BaSrBiSbO6 (space group R3) / r²SCAN / dimensionless Fröhlich coupling strength for electrons: 1.88 / electron polaron binding energy: 105 meV / effective mass of the electron polaron: 0.60 m0 / hole Fröhlich coupling constant: 3.33 / polaronic binding energy of a hole: 190 meV / mean polar LO phonon energy: 54 meV
CuMgCoO₄ (space group Imma, No. 74) / r2SCAN+U / nearest-neighbour Co–O distance: 1.91 Å / nearest-neighbour Mg–O distance: 1.94 Å / nearest-neighbour Cu–O distance: 1.97 Å
Ba₅As₂O₂ (space group Ima2, No. 46) / HSE06 + SOC / S (undoped, τ ∝ 1/DOS, 900 K): -914 μV K⁻¹
KCr₃Se₃ (space group P6₃/m, No. 176) / r²SCAN (remark: without LO-TO splitting) / highest optical phonon frequency at Γ: 277 cm^-1
PdSe2 (space group C2/c), at 600 K / r²SCAN / lattice thermal conductivity κ_L: 3.9 W/m-K / κ_L (isotopically pure): 4.0 W/m-K / lattice thermal conductivity κ_L for 100 nm grains: 3.0 W/m-K / lattice contribution to the thermal diffusivity: 2.0 mm²/s / isochoric heat capacity per unit volume: 1.95 MJ/(m³ K) / heat-capacity-weighted anharmonic phonon linewidth as a percentage of frequency: 1.6
ilmenite-type AgSbO₃ / r2SCAN + SOC (remark: The undoped crystal's own electrons and holes change the coefficient by 10 μV/K or more up to 10¹⁹ per cm³ at 600 K and up to 10²⁰ at 900 K, and the second set's often at heavier doping and lower temperature too. Those values, of which some even have their sign reversed, hang on the gap, and on giving electrons and holes the same relaxation time. r2SCAN usually makes a gap too narrow. HSE06 gives these bands a gap of 1.79 eV) / σ_a/τ (undoped, 600 K): 0.036 ×10¹⁸ per Ω m s / σ_a/τ (undoped, 900 K): 0.45 ×10¹⁸ per Ω m s / undoped electrical conductivity over relaxation time along the c axis at 600 K: 0.035 ×10¹⁸ per Ω m s / undoped electrical conductivity over relaxation time along the c axis at 900 K: 0.44 ×10¹⁸ per Ω m s
CaV₄O₉ (space group P4/n, No. 85), absolute temperature 600 K / r2SCAN+U / median group velocity of heat-carrying phonons along the direction of highest thermal conductivity: 2.6 km s⁻¹ / median τ_ph (heat carriers, highest-κ direction): 4.8 ps
alpha-BeSO₄ / r²SCAN / phonon contribution to the Helmholtz free energy (T = 50 K): 111 meV/atom / phonon contribution to the Helmholtz free energy (T = 100 K): 111 meV/atom / phonon contribution to the Helmholtz free energy (T = 200 K): 105 meV/atom / phonon contribution to the Helmholtz free energy (T = 298 K): 95 meV/atom / phonon contribution to the Helmholtz free energy (T = 600 K): 35 meV/atom / phonon contribution to the Helmholtz free energy (T = 1000 K): -92 meV/atom
LiInS2 (space group Pna21), at 300 K / r²SCAN / frequency ω at which the normalized cumulative κ_L reaches 50%: 37 cm^-1 / frequency ω at which the normalized cumulative κ_L reaches 90%: 91 cm^-1
olivine-type Ca₂SiSe₄ / r2SCAN+rVV10 and r2SCAN / mean polar LO phonon energy: 32 meV
MgZnSe2 (space group Cm), holes / r2SCAN + SOC / thermopower at 600 K for a doping level of 1e+18 cm⁻³: 651 μV K⁻¹ / thermopower at 600 K for a doping level of 1e+19 cm⁻³: 454 μV K⁻¹ / thermopower at 600 K for a doping level of 1e+20 cm⁻³: 262 μV K⁻¹ / thermopower at 600 K for a doping level of 1e+21 cm⁻³: 106 μV K⁻¹
alpha-GaTe, electrons in the conduction band / HSE06 + SOC / thermopower at room temperature for a doping level of 1e+18 cm⁻³: -460 μV K⁻¹ / thermopower at room temperature for a doping level of 1e+19 cm⁻³: -269 μV K⁻¹ / thermopower at room temperature for a doping level of 1e+20 cm⁻³: -123 μV K⁻¹ / thermopower at room temperature for a doping level of 1e+21 cm⁻³: -43 μV K⁻¹
BaAl2Se4 (space group Cccm) / r2SCAN and r2SCAN+rVV10 / frequency of the highest polar LO mode: 410 cm^-1
Co₇NiSi₁₆ (space group Fm3̄m, No. 225), absolute temperature 600 K / r²SCAN / 3rd-order/2nd-order force ratio in percent for thermal displacements with classical statistics: 22 / percentage contribution of four-phonon processes to the scattering of heat-carrying phonons: 9
Nd3Si2S8I (space group C2/c), at 600 K / r²SCAN / median free path ℓ of the phonons that carry heat: 8.6 nm / median v_g of heat-carrying phonons: 2.2 km s⁻¹ / median lifetime of heat-carrying phonons: 3.9 ps
N₂H₉InP₂O₈ (space group Fdd2, No. 43) / r²SCAN / nearest-neighbour N–H distance: 1.03 Å / nearest-neighbour H–O distance: 1.20 Å / nearest-neighbour P–O distance: 1.52 Å / nearest-neighbour In–O distance: 2.11 Å
AgIrTeO₆ (space group P3̄1c, No. 163), absolute temperature 600 K / r²SCAN / intragranular κ_lat along the a axis (grain size 100 nm): 3.1 W/m-K / b-axis κ_ph within one 100 nm crystallite: 3.1 W/m-K / lattice contribution to the thermal conductivity along c within one grain of size 100 nm: 0.76 W/m-K
SnSiO3 (space group R-3) / r2SCAN+rVV10 / c_v at 298 K: 0.426 J/(g K)
double perovskite NaLa₂RuO₆ / r²SCAN (remark: without LO-TO splitting) / highest optical phonon frequency at Γ: 675 cm^-1
MgZnTe₂ (space group Pmn2₁, No. 31) / r2SCAN+rVV10 and r2SCAN / frequency of the strongest IR mode: 254 cm^-1 / integrated intensity of the strongest infrared absorption band: 185 km/mol / sum of IR intensities: 813 km/mol / frequency of the highest polar LO mode: 286 cm^-1
C₂₄H₂₀BRb (space group I4̄2m, No. 121) / r²SCAN (remark: signs depend on the cell's orientation) / second-harmonic generation coefficient d14: 0.51 pm/V
KBS₂ (space group R3̄c, No. 167), positive charge carriers (holes) / HSE06 + SOC / thermopower at 900 K for a doping level of 1e+18 cm⁻³: 692 μV K⁻¹ / thermopower at 900 K for a doping level of 1e+19 cm⁻³: 494 μV K⁻¹ / thermopower at 900 K for a doping level of 1e+20 cm⁻³: 298 μV K⁻¹ / thermopower at 900 K for a doping level of 1e+21 cm⁻³: 117 μV K⁻¹
CuTe₂Br (space group P2₁/c, No. 14) / r2SCAN + SOC (remark: The undoped crystal's own electrons and holes change the coefficient by 10 μV/K or more up to 10¹⁸ per cm³ at 600 K and up to 10²⁰ at 900 K, and the second set's often at heavier doping and lower temperature too. Those values, of which some even have their sign reversed, hang on the gap, and on giving electrons and holes the same relaxation time. r2SCAN usually makes a gap too narrow. HSE06 gives these bands a gap of 1.25 eV) / undoped Seebeck coefficient at 600 K: -283 μV K⁻¹ / undoped Seebeck coefficient at 900 K: -230 μV K⁻¹
Tl₆Si₂O₇ (space group P3̄, No. 147) / r²SCAN / frequency of the strongest IR mode: 895 cm^-1 / integrated intensity of the strongest infrared absorption band: 4808 km/mol / sum of IR intensities: 10435 km/mol / frequency of the highest polar LO mode: 1043 cm^-1
YAlO₂S (space group P4mm, No. 99) / r²SCAN / average on-site harmonic force constant for yttrium: 244 N/m / average on-site harmonic force constant for aluminum: 260 N/m / average on-site harmonic force constant for oxygen: 229 N/m / average on-site harmonic force constant for sulfur: 137 N/m
Ba₄FeTaO₈ (space group Cmmm, No. 65) / r2SCAN+U / formation enthalpy: -2.99 eV per atom
SrZn₂F₆ (space group P3̄1m, No. 162) / r²SCAN / dimensionless Fröhlich coupling strength for electrons: 4.36 / electron polaron binding energy: 198 meV / effective mass of the electron polaron: 1.6 m0 / hole Fröhlich coupling constant: 14.9 / mean polar LO phonon energy: 43 meV
CaLaAsSe (space group R3m, No. 160) / r2SCAN+rVV10 / one-dimensional r.m.s. amplitude of vibration of calcium atoms at 0 K: 0.052 Å / one-dimensional r.m.s. amplitude of vibration of lanthanum atoms at 0 K: 0.036 Å / one-dimensional r.m.s. amplitude of vibration of arsenic atoms at 0 K: 0.042 Å / one-dimensional r.m.s. amplitude of vibration of selenium atoms at 0 K: 0.044 Å
GaOF (space group P41212), holes / r2SCAN + SOC / thermopower at 900 K for a doping level of 1e+18 cm⁻³: 815 μV K⁻¹ / thermopower at 900 K for a doping level of 1e+19 cm⁻³: 616 μV K⁻¹ / thermopower at 900 K for a doping level of 1e+20 cm⁻³: 419 μV K⁻¹ / thermopower at 900 K for a doping level of 1e+21 cm⁻³: 226 μV K⁻¹
PbS (space group I4/mmm, No. 139) / r2SCAN and r2SCAN+rVV10 / frequency of the highest polar LO mode: 269 cm^-1; vs measured: PbS (Fm-3m): zone-centre LO phonon 212 cm⁻¹ (single crystal, 298 K, infrared reflectivity oscillator fit)
HfTi2Pt4Sb4 (space group I-42m), at 600 K / r²SCAN / intragranular κ_lat along the a axis (grain size 100 nm): 2.9 W/m-K / b-axis κ_ph within one 100 nm crystallite: 2.9 W/m-K / lattice contribution to the thermal conductivity along c within one grain of size 100 nm: 2.6 W/m-K
MgCoSnO₄ (space group Imma, No. 74) / r2SCAN+U / one-dimensional r.m.s. amplitude of vibration of magnesium atoms at 298 K: 0.073 Å / one-dimensional r.m.s. amplitude of vibration of cobalt atoms at 298 K: 0.071 Å / one-dimensional r.m.s. amplitude of vibration of tin atoms at 298 K: 0.060 Å / one-dimensional r.m.s. amplitude of vibration of oxygen atoms at 298 K: 0.074 Å